First-principles data

cubic ordered Cd0.25Zn0.75S [P-43m], bands: hse06, direction: fastest, kelvin: 300, field: 100, length: 50, deformation: 1.6 / ensemble Monte Carlo (on r2SCAN's valleys corrected by HSE06, with an input set by hand) (remark: with an input chosen by hand) / peak electron drift velocity 1.82 10⁷ cm/s / E-field to attain 90% of max. electron velocity 56 kV/cm / field strength at which the electron drift velocity v_d peaks 74 kV/cm / electron drift velocity reduction from E_peak to 2E_peak 33 % / drift velocity of electrons in an electric field of 100 kV/cm 1.62 10⁷ cm/s / average energy per electron in an electric field of 100 kV/cm 0.721 eV
monoclinic Ga6Mn5 [C2/m] / r2SCAN+DMFT at 600 K with a fixed double counting, paramagnetic, with an assumed rate for phonons / ρ(T = 600 K) calculated within DMFT 192 μΩ·cm / thermoelectric power calculated within DMFT at 600 K -1.8 μV/K
cubic AlLiRb2F6 [Fm-3m] / DD-RSH-CAM with spin-orbit coupling / calculated energy gap 14.2 eV
monoclinic In2Ag2SeS3 [C2], temperature: 300, mass of: Ag, mass: 63.5 / Boltzmann equation in r2SCAN, with Ag's mass set to 63.5 / directionally averaged κ_L at room temperature from the r2SCAN phonon BTE with one element's mass altered 1.09 W/mK / largest principal value of the r2SCAN BTE lattice thermal conductivity tensor at room temperature with the mass of one element artificially altered 1.34 W/mK / κ_lat along the lowest-conductivity axis (T = 300 K, BTE, r²SCAN, mass of one atomic species changed) 0.90 W/mK / ratio of maximum to minimum directional lattice thermal conductivity at room temperature from the Boltzmann transport equation with r2SCAN and an altered atomic mass for one element 1.49 / isotopically pure average lattice thermal conductivity at room temperature (r2SCAN, BTE, one element's mass changed) 1.10 W/mK / average frequency-normalised phonon broadening at room temperature from Boltzmann transport in r2SCAN with a modified mass for one element 5.01 %
CsKSe3 [Cmc21], bands: hse06, direction: fastest, kelvin: 300, field: 58, length: 50 / ensemble Monte Carlo (on r2SCAN's valleys corrected by HSE06) / MC-simulated electron mobility μ_n along the applied field 66 cm² V⁻¹ s⁻¹
W5Si3 [I4/mcm], (111) surface / DFT (r2SCAN) / electron work function 4.5 eV
tetragonal CdBeSi2Sb4 [I-4] / DFT (r2SCAN) / atomic volume 27 A^3/atom
Ba2CuScO4 [P4/mmm] / r2SCAN+U+rVV10 / shear modulus G 38 GPa / E-modulus 100 GPa
K2Si4O9 [P-1] / DFT (r2SCAN) / compression modulus 24 GPa
monoclinic Au2HgSiSe3S [Cm] / hybrid DFT (HSE06) / calculated minimum vertical gap between the valence and conduction bands 1.20 eV
1T-zirconium(IV) sulfide / full matrix elements in PBEsol, on HSE06's bands / full-matrix-element electron mobility 30 cm² V⁻¹ s⁻¹
B1 cadmium(II) sulfide / strained cells' stresses (r2SCAN+rVV10) / longitudinal elastic constant c_l (input to AMSET) 140 GPa